Relaxed structures from a DFT study of the reaction CBr4(g) → CBr3* + Br* (dissociative adsorption; CBr3 goes to the As atom and Br to the Ga atom) at two top atoms that face each other across a trough (bare Ga and bare As) on clean GaAs(110)

They can include metastable forms and reference structures, such as a clean host or a free molecule. Learned potentials proposed many of the starting structures, and made any amorphous part.

A slab (As30Br4CGa30H12), relaxed in r2SCAN+rVV10 with the first 24 atoms held:
77
Lattice="11.9806 0 0 0 11.2954 0 0 0 27.5" pbc="T T F"
H 0 0.529 6.033
H 3.994 0.529 6.033
H 7.987 0.529 6.033
H 1.997 3.73 6
H 5.99 3.73 6
H 9.984 3.73 6
H 0 6.176 6.033
H 3.994 6.176 6.033
H 7.987 6.176 6.033
H 1.997 9.378 6
H 5.99 9.378 6
H 9.984 9.378 6
As 0 1.412 7.282
As 3.994 1.412 7.282
As 7.987 1.412 7.282
Ga 1.997 2.824 7.282
Ga 5.99 2.824 7.282
Ga 9.984 2.824 7.282
As 0 7.06 7.282
As 3.994 7.06 7.282
As 7.987 7.06 7.282
Ga 1.997 8.472 7.282
Ga 5.99 8.472 7.282
Ga 9.984 8.472 7.282
Ga 0 5.571 9.239
Ga 3.994 5.573 9.243
Ga 7.987 5.571 9.239
Ga -0.001 11.224 9.247
Ga 3.994 11.22 9.236
Ga 7.989 11.224 9.247
As 1.996 4.161 9.294
As 5.991 4.161 9.294
As 9.984 4.163 9.29
As 1.995 9.809 9.289
As 5.992 9.809 9.289
As 9.984 9.806 9.297
As 3.994 1.322 11.249
Ga 1.99 8.378 11.248
Ga 5.998 8.378 11.249
As 7.991 1.325 11.27
As 11.977 1.325 11.27
Ga 1.998 2.743 11.267
Ga 5.989 2.743 11.267
Ga 9.984 2.748 11.26
As 3.994 6.963 11.27
As 7.989 6.953 11.269
As 11.979 6.953 11.269
Ga 9.984 8.382 11.268
As 1.981 9.839 13.217
As 6.007 9.839 13.217
As 2.01 4.156 13.274
As 5.977 4.156 13.274
As 9.984 4.17 13.267
Ga 0.012 5.577 13.333
Ga 3.994 5.6 13.343
Ga 7.975 5.577 13.332
As 9.984 9.819 13.265
Ga 3.994 11.231 13.288
Ga 7.996 11.261 13.34
Ga 11.972 11.26 13.34
Ga 9.984 2.342 14.844
Ga 1.985 8.03 14.789
Ga 6.002 8.03 14.789
Ga 9.984 7.977 14.827
Ga 2.026 2.354 14.901
Ga 5.961 2.356 14.903
As 3.994 1.06 15.447
As 0.001 1.153 15.506
As 7.986 1.153 15.506
As 0.017 6.804 15.482
As 7.97 6.804 15.482
As 3.993 6.886 15.46
Br 2.361 4.189 17.265
Br 5.642 4.193 17.251
C 4.006 3.913 18.328
Br 4.013 2.142 19.077
Br 4.011 5.256 19.719

A slab (As30Br4CGa30H12), relaxed in r2SCAN+rVV10 with the first 24 atoms held:
77
Lattice="11.9806 0 0 0 11.2954 0 0 0 27.5" pbc="T T F"
H 0 0.529 6.033
H 3.994 0.529 6.033
H 7.987 0.529 6.033
H 1.997 3.73 6
H 5.99 3.73 6
H 9.984 3.73 6
H 0 6.176 6.033
H 3.994 6.176 6.033
H 7.987 6.176 6.033
H 1.997 9.378 6
H 5.99 9.378 6
H 9.984 9.378 6
As 0 1.412 7.282
As 3.994 1.412 7.282
As 7.987 1.412 7.282
Ga 1.997 2.824 7.282
Ga 5.99 2.824 7.282
Ga 9.984 2.824 7.282
As 0 7.06 7.282
As 3.994 7.06 7.282
As 7.987 7.06 7.282
Ga 1.997 8.472 7.282
Ga 5.99 8.472 7.282
Ga 9.984 8.472 7.282
Ga 0 5.571 9.24
Ga 3.994 5.569 9.237
Ga 7.986 5.573 9.242
Ga 3.994 11.221 9.238
Ga 7.988 11.224 9.244
Ga 11.978 11.223 9.245
As 1.996 4.16 9.294
As 5.991 4.158 9.298
As 9.983 4.163 9.291
As 1.995 9.81 9.289
As 5.992 9.809 9.29
As 9.983 9.807 9.295
Ga 1.991 8.378 11.25
As 3.993 1.32 11.256
As 7.989 1.323 11.267
As 11.977 1.323 11.268
Ga 1.996 2.741 11.268
Ga 5.99 2.743 11.276
Ga 9.983 2.746 11.263
As 3.994 6.963 11.257
As 7.988 6.955 11.273
As 11.979 6.954 11.269
Ga 5.995 8.38 11.252
Ga 9.984 8.38 11.263
As 1.988 9.832 13.226
As 5.998 9.834 13.229
As 2 4.165 13.275
As 5.985 4.159 13.288
As 9.982 4.171 13.267
Ga 0.002 5.588 13.339
Ga 3.995 5.586 13.31
Ga 7.978 5.586 13.345
As 9.987 9.819 13.254
Ga 3.992 11.243 13.31
Ga 7.998 11.249 13.328
Ga 11.976 11.253 13.334
Ga 9.989 2.339 14.837
Ga 1.942 8.023 14.802
Ga 6.031 8.024 14.805
Ga 9.978 7.991 14.826
Ga 2.011 2.334 14.852
Ga 5.973 2.34 14.891
As 3.987 6.887 15.404
As 0.003 1.148 15.501
As 3.986 1.096 15.473
As 7.996 1.142 15.487
As 7.986 6.8 15.502
As 11.972 6.798 15.499
Br 4.264 4.712 17.461
Br 6.087 2.253 18.438
C 4.52 3.326 18.89
Br 2.942 2.197 18.991
Br 4.804 4.206 20.59
